{"compound": "theta-Al2O3", "system": "point defect V_Al, aluminum site having 4 oxygen neighbours, mean distance 1.77 Å, excess of spin-up over spin-down worth 3 μB at charge +2 and 2 μB at charge +1", "method": "HISS", "remark": "the same atoms are lower as another defect; the spin is unsure; such values missed their lab check", "vertical luminescence energy for conduction-band electron capture, initial defect charge +2 [eV]": 5.45, "vertical absorption energy for exciting a valence band electron to the defect at charge +2 [eV]": 2.39}
{"compound": "amorphous SiO2 with 4.1 F per nm²", "system": "etch step (*O)SiF3 + H2O(g) → *OH + SiF3(OH)(g) (H2O breaking the last Si-O back bond; once the site has reacted with 2 HF), at the Si that starts bonded to F at 1.56, F at 1.57, F at 1.57 and O at 1.60 Å, whose 1.60 Å bond breaks, 1.45 nm² cell", "method": "r2SCAN+rVV10", "remark": "one edge is a state of the slab's back; one patch of a glass that a learned potential made; one site of one small amorphous model; the surface is metastable, as it has a lower form", "bottom of the slab's unoccupied states relative to vacuum at the end of the step, with any evolved gas removed [eV]": -1.99}
{"compound": "ZrSi2", "space_group": "No. 63", "system": "point defect P_i, ground-state configuration, P substitutes on the Si sublattice and kicks the Si atom out, 3 Si + 4 Zr nearest neighbours, Si atoms displaced from ideal positions", "method": "DFT-r2SCAN", "nearest P–Si separation [Å]": 2.34, "nearest P–Zr separation [Å]": 2.63, "off-center displacement of P from the vacancy at the nearest ideal Si site [Å]": 0.38}
{"compound": "dissociation of adsorbed CF3 into adsorbed CF2 and F on Pt(111)", "method": "r2SCAN+rVV10//rev-vdW-DF2", "remark": "not checked against measurements", "reaction energy at infinite separation of the adsorbed species [eV]": 0.61}